{"compound": "NiFe3O5F", "space_group": "P21", "method": "r²SCAN+U", "calculated density [g/cm^3]": 5.27, "decomposition energy ΔEd (compound minus competing phases) [meV atom⁻¹]": 30}
{"compound": "SiSb4", "space_group": "P21/m", "method": "r²SCAN+rVV10", "calculated density [g/cm^3]": 5.89, "decomposition energy ΔEd (compound minus competing phases) [meV atom⁻¹]": 32, "cohesive energy per atom [eV atom⁻¹]": 3.17, "DOS at the Fermi level [per eV per atom]": 0.07}
{"compound": "L21 Pd2TiSn", "method": "DFT-r2SCAN", "calculated density [g/cm^3]": 9.53, "decomposition energy ΔEd (compound minus competing phases) [meV atom⁻¹]": 25, "cohesive energy per atom [eV atom⁻¹]": 4.64, "DOS at the Fermi level [per eV per atom]": 0.57}
{"compound": "VCu", "space_group": "P21/m", "method": "DFT-PBEsol", "calculated density [g/cm^3]": 7.83, "DOS at the Fermi level [per eV per atom]": 0.98}
{"compound": "LuGa3", "space_group": "I4/mmm", "method": "DFT-r2SCAN", "calculated density [g/cm^3]": 8.61, "cohesive energy per atom [eV atom⁻¹]": 3.62, "DOS at the Fermi level [per eV per atom]": 0.406}
{"compound": "YFeScCrN4", "space_group": "Cm", "method": "DFT-r2SCAN", "calculated density [g/cm^3]": 5.68, "cohesive energy per atom [eV atom⁻¹]": 5.67}
{"compound": "VPd2Cu", "space_group": "Pmmm", "method": "DFT-r2SCAN", "calculated density [g/cm^3]": 9.83, "decomposition energy ΔEd (compound minus competing phases) [meV atom⁻¹]": 6, "cohesive energy per atom [eV atom⁻¹]": 4.42, "DOS at the Fermi level [per eV per atom]": 0.55}
{"compound": "CoV2N3", "space_group": "Amm2", "method": "DFT-PBEsol", "calculated density [g/cm^3]": 6.69, "decomposition energy ΔEd (compound minus competing phases) [meV atom⁻¹]": 160, "DOS at the Fermi level [per eV per atom]": 0.40}
{"compound": "MgTiWO6", "space_group": "P3", "method": "DFT-r2SCAN", "calculated density [g/cm^3]": 6.07, "cohesive energy per atom [eV atom⁻¹]": 6.25}
{"compound": "Ca2FeNbO6", "space_group": "C2/c", "method": "DFT-r2SCAN", "calculated density [g/cm^3]": 4.61, "decomposition energy ΔEd (compound minus competing phases) [meV atom⁻¹]": 29, "cohesive energy per atom [eV atom⁻¹]": 6.07}
{"compound": "SnSiF", "space_group": "P-1", "method": "r²SCAN+rVV10", "calculated density [g/cm^3]": 4.43, "decomposition energy ΔEd (compound minus competing phases) [meV atom⁻¹]": 88, "cohesive energy per atom [eV atom⁻¹]": 4.39, "DOS at the Fermi level [per eV per atom]": 0.14}
{"compound": "Sr3O2", "space_group": "P4/nmm", "method": "DFT-r2SCAN", "calculated density [g/cm^3]": 4.18, "decomposition energy ΔEd (compound minus competing phases) [meV atom⁻¹]": 34, "cohesive energy per atom [eV atom⁻¹]": 4.56, "DOS at the Fermi level [per eV per atom]": 0.04}
{"compound": "AgSbTe", "space_group": "Pnma", "method": "r²SCAN+rVV10", "calculated density [g/cm^3]": 6.07, "decomposition energy ΔEd (compound minus competing phases) [meV atom⁻¹]": 64, "cohesive energy per atom [eV atom⁻¹]": 2.84, "DOS at the Fermi level [per eV per atom]": 0.08}
{"compound": "YNiO(PO4)", "space_group": "P21/c", "method": "r²SCAN+U+rVV10", "calculated density [g/cm^3]": 4.43}
{"compound": "Ti8Si", "space_group": "Cm", "method": "DFT-r2SCAN", "calculated density [g/cm^3]": 4.55, "decomposition energy ΔEd (compound minus competing phases) [meV atom⁻¹]": 38, "cohesive energy per atom [eV atom⁻¹]": 4.88, "DOS at the Fermi level [per eV per atom]": 0.71}
{"compound": "Sn2O4Se", "space_group": "Cm", "method": "r²SCAN+rVV10", "calculated density [g/cm^3]": 6.34, "decomposition energy ΔEd (compound minus competing phases) [meV atom⁻¹]": 57, "cohesive energy per atom [eV atom⁻¹]": 4.62, "DOS at the Fermi level [per eV per atom]": 0.04}